First-principles data

formula, space group, functional, bulk elastic modulus [GPa]
Cu6PtO8, P-1, r2SCAN+U, 127
tetragonal Nb4MoTe4, I4/m, r²SCAN, 63
monoclinic Sc14Se6S15, P2_1/m, r2SCAN+rVV10, 64
rhombohedral Sc2Mg2Zr4Nb2Al9, R-3m, r²SCAN, 107
Li2WO4, P-1, r²SCAN, 52
tetragonal Mn3Co, P4/mmm, r²SCAN, 105
tetragonal LiBaMgGaSiN4, I-4, r2SCAN+rVV10, 127
cubic Y7ThN8, P4_332, r²SCAN, 171
monoclinic CuAl3O6, Cm, r²SCAN, 190
rhombohedral ScInS2, R-3m, r²SCAN, 53
SrHf(BO3)2, R-3c, r2SCAN+rVV10, 117
monoclinic SrY9Ga2S8, P2/m, PBEsol, 84
orthorhombic CuBe2AlTe4, Pmn2_1, r2SCAN+rVV10, 60
rhombohedral HfNi6InGa6, R-3m, r2SCAN+rVV10, 146
monoclinic Ca6Mn5TiO18, P2_1/c, r2SCAN+U, 193
rhombohedral Nb6Ni16Ge3As4, R-3m, r²SCAN, 209